Simulation summary

| Crystal | Symmetry | Theory | Remark | Density [g/cm^3] |
|---|---|---|---|---|
| TiV5Pd2 | P-4m2 | DFT (r2SCAN) | - | 7.55 |
| Y2C | P63/mmc | DFT (r2SCAN) | elastically unstable | 4.50 |
| MgIn3Bi2 | I41/amd | r²SCAN+rVV10 | - | 7.75 |
| Ag3SeF8 | C222 | DFT (r2SCAN) | - | 4.37 |
| Co5Al2SiB2 | P4/mbm | DFT (r2SCAN) | - | 6.78 |
| La2PtCu3Sn4 | P-4m2 | DFT (r2SCAN) | - | 8.65 |
| Mg4Pd2Zn3 | P-3m1 | DFT (r2SCAN) | - | 5.77 |
| CrTaO5 | Pnma | r²SCAN+U | - | 4.57 |
| Sr2Au3InSn4 | P-4m2 | DFT (r2SCAN) | - | 8.73 |
| BaYCuCoO5 | P4mm | r²SCAN+U | - | 6.25 |
| FeSb(PO4)2 | P21/m | r²SCAN+U+rVV10 | - | 4.08 |
| Ba2BiTe4 | C2/m | r²SCAN+rVV10 | elastically unstable | 6.36 |
| GaBF4 | I-42m | DFT (r2SCAN) | - | 2.83 |
| FeNiP | P4/nmm | DFT (r2SCAN) | - | 7.09 |
| InSnP14 | Pnma | DFT (r2SCAN) | - | 3.09 |
| Sr4Fe3MoO12 | Im-3m | r²SCAN+U | - | 5.54 |